K2InCl5 [C2] by DFT-PBEsol → K_0 9 GPa
Ga₃BP₃Sb [Amm2] by PET-MAD-S 1.6 (machine-learned potential) → softest optical mode frequency at q = 0 (negative if unstable) 80.46 cm⁻¹, isotropic average of the lattice thermal conductivity tensor at 300 K 42.86 W m-1 K-1, average lattice thermal conductivity of the isotopically pure crystal at 300 K 44.80 W m-1 K-1
SnMgSe₂ [R-3m] by GLLB-SC → calculated E_g 0.96 eV
GaAl5As6 [P3m1] by M06-2X → calculated E_g 4.12 eV
MgSc2HfN4 [P2/m] by HISS+SOC → atomic volume 11.1 Å3/atom
BSCl [P2₁/m] by GW (G0W0 from PBE) → calculated smallest valence-to-conduction band gap at the same k-point 4.381 eV
RhNiCu6 [P4/mmm] by GAM → formation energy from the elements 0.03 eV/atom
LaNaOTe [P4/nmm] by BLYP (remark: doubtful) → hole effective mass m_h* harmonically averaged over directions 0.680 m₀
AuIn3As2Te2 [P-4m2], +2.25% shear strain between [110] and [001] by PET-OMat-S (machine-learned potential) → elastic strain energy 1.325 meV per atom, σ_shear 0.592 GPa
YTlSe2 [R-3m] by DFT-PBEsol → static k value 22.2
AlTiCe₂O₆ [R-3] by MACE-MPA-0 (machine-learned potential) → atomic volume 11.5 Å3/atom
TiWN [P2/m] by DFT-r2SCAN → atomic volume 12.1 Å3/atom